DFT results

- amorphous In-Zn oxide (In:Zn = 1:5), Zn atom (neighbours O at 1.86, 1.93 and 1.96 Å; nearest metal Zn at 2.85 Å; 3.99 Å from the defect) at interstitial H (charge +1; as a hydroxyl; nearest metals Zn at 2.3 Å, Zn at 2.4 Å, Zn at 2.4 Å, Zn at 2.5 Å and Zn at 2.9 Å): r²SCAN (remark: such values missed their lab check; a learned potential made the glass; includes a lasting rearrangement of the glass) quadrupole coupling C_Q of ⁶⁷Zn 50.1 MHz, field-gradient asymmetry η 0.40
- a-InGaZnO4, Zn atom (bonded to 5 O at 1.94 to 2.33 Å), pristine, quenched model 1: r2SCAN with semicore states (remark: such values missed their lab check; a learned potential made the glass) quadrupole coupling C_Q of ⁶⁷Zn -18.8 MHz
- a-In–Ga–Zn–O with cation ratio In:Ga:Zn = 1:3:2, Zn atom (neighbours O at 2.01, 2.04, 2.05, 2.19 and 2.33 Å; nearest metal Zn at 2.93 Å; 2.93 Å from the defect) at interstitial H (charge +1; as a hydroxyl; nearest metals Ga at 2.4 Å, Zn at 2.5 Å, Zn at 2.8 Å, Zn at 2.9 Å and Zn at 2.9 Å): r²SCAN (remark: such values missed their lab check; a learned potential made the glass) quadrupole coupling C_Q of ⁶⁷Zn 26.3 MHz, field-gradient asymmetry η 0.62
- amorphous In-Ga-Zn oxide (In:Ga:Zn = 3:1:1), Zn atom (with a share of the trapped electrons; neighbours O at 1.95, 1.99 and 2.11 Å; nearest metal Ga at 2.34 Å; 3.88 Å from the defect) at interstitial H (charge -1; as a hydroxyl; nearest metals Zn at 2.3 Å, Zn at 2.4 Å, Ga at 2.5 Å, Ga at 2.6 Å and In at 2.6 Å): LAK on r2SCAN geometries (remark: such values missed their lab check; a learned potential made the glass; it may ionize in a larger cell; metals trap two of the electrons, and in HSE06 such forms are almost never as stable as charge +1) quadrupole coupling C_Q of ⁶⁷Zn 21.6 MHz, field-gradient asymmetry η 0.80
- a-In–Ga–Zn–O with cation ratio In:Ga:Zn = 1:2:1, Zn atom (bonded to 4 O; to 5 O without the defect; 2.60 Å from the defect) at interstitial H (charge -1; as a hydroxyl; nearest metals Ga at 2.3 Å, In at 2.4 Å, Ga at 2.6 Å, Zn at 2.6 Å and In at 2.6 Å): r²SCAN (remark: such values missed their lab check; a learned potential made the glass; metals trap two of the electrons, and in HSE06 such forms are almost never as stable as charge +1; includes a lasting rearrangement of the glass) quadrupole coupling C_Q of ⁶⁷Zn 29.9 MHz, field-gradient asymmetry η 0.28
- amorphous Ga-Zn oxide (Ga:Zn = 2:1), Zn atom (bonded to 5 O; 3.20 Å from the defect) at interstitial H (charge -1; as H on metal; nearest metals Ga at 1.6 Å, Ga at 2.1 Å, Ga at 2.9 Å, Zn at 3.1 Å and Zn at 3.2 Å): r²SCAN (remark: such values missed their lab check; a learned potential made the glass; usually not the lowest form at this charge; includes a lasting rearrangement of the glass) quadrupole coupling C_Q of ⁶⁷Zn -13.0 MHz, field-gradient asymmetry η 0.70
- a-In–Ga–Zn–O with cation ratio In:Ga:Zn = 2:1:2, Zn atom (bonded to 4 O; 3.63 Å from the defect) at an O vacancy (charge +2; the missing O was bonded to 2 In and 1 Zn; nearest metals In at 2.3 Å, In at 2.4 Å, Zn at 2.8 Å, In at 2.8 Å and In at 3.1 Å): r²SCAN (remark: such values missed their lab check; a learned potential made the glass; the sign means little, as η is near 1) quadrupole coupling C_Q of ⁶⁷Zn 25.4 MHz, field-gradient asymmetry η 0.94
- amorphous indium zinc oxide with an atomic In:Zn ratio of 1:3, Zn atom (bonded to 4 O; 2.96 Å from the defect) at interstitial H (charge -1; as H on metal; nearest metals Zn at 1.8 Å, Zn at 1.9 Å, In at 2.1 Å, Zn at 2.9 Å and Zn at 3.0 Å): r²SCAN (remark: such values missed their lab check; a learned potential made the glass; usually not the lowest form at this charge) quadrupole coupling C_Q of ⁶⁷Zn -26.8 MHz, field-gradient asymmetry η 0.11
- a-In–Ga–Zn–O with cation ratio In:Ga:Zn = 2:1:1, Zn atom (bonded to 3 O at 1.87 to 2.03 Å), pristine, quenched model 2: LAK on r2SCAN geometries (remark: such values missed their lab check; a learned potential made the glass) quadrupole coupling C_Q of ⁶⁷Zn 48.2 MHz
- a-In–Ga–Zn–O with cation ratio In:Ga:Zn = 3:1:2, Zn atom (bonded to 3 O and 1 H; to 4 O without the defect; 1.72 Å from the defect) at an O vacancy holding one H (charge +1; as H on metal; the missing O was bonded to 1 In, 1 Ga and 2 Zn; nearest metals Zn at 2.0 Å, Zn at 2.0 Å, In at 2.5 Å, Ga at 2.9 Å and Ga at 3.2 Å): LAK on r2SCAN geometries (remark: such values missed their lab check; a learned potential made the glass) quadrupole coupling C_Q of ⁶⁷Zn -17.4 MHz
- a-In–Ga–Zn–O with cation ratio In:Ga:Zn = 1:1:4, Zn atom (bonded to 5 O; 3.29 Å from the defect) at an O vacancy (charge 0; the missing O was bonded to 1 In, 1 Ga and 2 Zn; nearest metals Ga at 1.6 Å, Zn at 1.7 Å, In at 2.4 Å, Zn at 2.6 Å and Zn at 3.3 Å): LAK on r2SCAN geometries (remark: such values missed their lab check; a learned potential made the glass; the sign means little, as η is near 1) quadrupole coupling C_Q of ⁶⁷Zn 26.6 MHz
- amorphous indium zinc oxide with an atomic In:Zn ratio of 1:2, Zn atom (bonded to 4 O; 2.29 Å from the defect) at an O vacancy holding two H (charge 0; as two H on metals; the missing O was bonded to 4 In; nearest metals In at 2.3 Å, In at 2.6 Å, In at 2.6 Å, In at 2.8 Å and Zn at 3.0 Å): r²SCAN (remark: such values missed their lab check; a learned potential made the glass; the sign means little, as η is near 1) quadrupole coupling C_Q of ⁶⁷Zn -24.1 MHz, field-gradient asymmetry η 0.99
- a-In–Ga–Zn–O with cation ratio In:Ga:Zn = 1:1:2, Zn atom (bonded to 4 O; 3.23 Å from the defect) at an O vacancy holding one H (charge +1; as H on metal; the missing O was bonded to 1 In, 1 Ga and 1 Zn; nearest metals Ga at 1.6 Å, In at 2.1 Å, Zn at 2.4 Å, Zn at 3.2 Å and Zn at 3.3 Å): HSE06 on r2SCAN geometries (remark: such values missed their lab check; a learned potential made the glass; the sign means little, as η is near 1) quadrupole coupling C_Q of ⁶⁷Zn 33.6 MHz
- a-In–Ga–Zn–O with cation ratio In:Ga:Zn = 1:3:6, Zn atom (bonded to 4 O at 1.91 to 1.98 Å), pristine, quenched model 1: r2SCAN with semicore states (remark: such values missed their lab check; a learned potential made the glass) quadrupole coupling C_Q of ⁶⁷Zn -16.5 MHz
- a-In–Ga–Zn–O with cation ratio In:Ga:Zn = 4:1:1, Zn atom (bonded to 4 O; 3.21 Å from the defect) at an O vacancy (charge +2; the missing O was bonded to 3 In and 1 Zn; nearest metals In at 2.4 Å, In at 2.4 Å, In at 2.5 Å, Zn at 2.5 Å and Zn at 3.2 Å): HSE06 on r2SCAN geometries (remark: such values missed their lab check; a learned potential made the glass) quadrupole coupling C_Q of ⁶⁷Zn -14.2 MHz
- amorphous In-Ga-Zn oxide (In:Ga:Zn = 4:2:3), Zn atom (bonded to 4 O; 3.79 Å from the defect) at interstitial H (charge +1; as a hydroxyl; nearest metals Zn at 2.4 Å, Zn at 2.5 Å, Zn at 2.6 Å, In at 2.8 Å and In at 3.6 Å): LAK on r2SCAN geometries (remark: such values missed their lab check; a learned potential made the glass; includes a lasting rearrangement of the glass) quadrupole coupling C_Q of ⁶⁷Zn 20.5 MHz
- amorphous indium zinc oxide with an atomic In:Zn ratio of 1:1, Zn atom (bonded to 4 O; 2.42 Å from the defect) at interstitial H (charge -1; as H on metal; nearest metals Zn at 1.6 Å, In at 1.9 Å, Zn at 2.4 Å, Zn at 2.7 Å and In at 2.8 Å): HSE06 on r2SCAN geometries (remark: such values missed their lab check; a learned potential made the glass; usually not the lowest form at this charge) quadrupole coupling C_Q of ⁶⁷Zn 27.2 MHz
- amorphous Ga-Zn oxide (Ga:Zn = 1:2), Zn atom (bonded to 4 O; 3.16 Å from the defect) at interstitial H (charge -1; as a hydroxyl; nearest metals Ga at 2.3 Å, Ga at 2.5 Å, Ga at 2.6 Å, Zn at 3.1 Å and Zn at 3.1 Å): r²SCAN (remark: such values missed their lab check; a learned potential made the glass; metals trap two of the electrons, and in HSE06 such forms are almost never as stable as charge +1) quadrupole coupling C_Q of ⁶⁷Zn 19.2 MHz, field-gradient asymmetry η 0.60
- amorphous Ga-Zn oxide (Ga:Zn = 1:5), Zn atom (bonded to 4 O; 3.56 Å from the defect) at an O vacancy holding one H (charge +1; as H on metal; the missing O was bonded to 4 Zn; nearest metals Zn at 1.7 Å, Zn at 2.1 Å, Zn at 2.7 Å, Zn at 2.7 Å and Ga at 3.2 Å): r²SCAN (remark: such values missed their lab check; a learned potential made the glass) quadrupole coupling C_Q of ⁶⁷Zn 18.1 MHz, field-gradient asymmetry η 0.56
- a-In–Ga–Zn–O with cation ratio In:Ga:Zn = 2:1:3, Zn atom (bonded to 4 O and 1 H; to 4 O without the defect; 1.86 Å from the defect) at interstitial H (charge -1; as H on metal; nearest metals Zn at 1.6 Å, Zn at 1.9 Å, Zn at 2.1 Å, Zn at 2.3 Å and Zn at 3.0 Å): HSE06 on r2SCAN geometries (remark: such values missed their lab check; a learned potential made the glass; usually not the lowest form at this charge) quadrupole coupling C_Q of ⁶⁷Zn 15.7 MHz
- amorphous gallium zinc oxide with an atomic Ga:Zn ratio of 1:1, Zn atom (bonded to 4 O; to 5 O without the defect; 2.90 Å from the defect) at an O vacancy holding two H (charge +2; as one H on metal and a hydroxyl; the missing O was bonded to 2 Ga and 2 Zn; nearest metals Ga at 1.8 Å, Zn at 2.6 Å, Zn at 2.9 Å, Ga at 3.0 Å and Zn at 3.1 Å): r²SCAN (remark: such values missed their lab check; a learned potential made the glass; the sign means little, as η is near 1) quadrupole coupling C_Q of ⁶⁷Zn -15.0 MHz, field-gradient asymmetry η 0.98
- a-In–Ga–Zn–O with cation ratio In:Ga:Zn = 5:1:3, Zn atom (bonded to 4 O; 3.94 Å from the defect) at an O vacancy holding one H (charge +1; as H on metal; the missing O was bonded to 2 In, 1 Ga and 1 Zn; nearest metals Ga at 2.0 Å, In at 2.3 Å, In at 2.5 Å, Zn at 2.5 Å and In at 3.4 Å): HSE06 on r2SCAN geometries (remark: such values missed their lab check; a learned potential made the glass) quadrupole coupling C_Q of ⁶⁷Zn 23.8 MHz